First-principles data

[RPBE ΔSCF on r2SCAN+rVV10 geometries] adsorbate-free Mo(110), surface Mo atom (bonded to 10 Mo, and to N of the adsorbate; 0.1 Å above the adsorbate-free surface's top heavy atom; one of 2 alike) beside the adsorbed product of the step SiMe3(NMe2) → SiMe3* + NMe2*, adsorbed at a surface density of 0.89 × 10¹⁴ per cm² (remark: its lab check passed, but had no case like this; the product may have lower forms): Mo 3d5/2 binding energy (referenced to the Fermi level, calibrated to one measured line) = 227.74 eV, Mo 3d5/2 CLS relative to the substrate component = -0.16 eV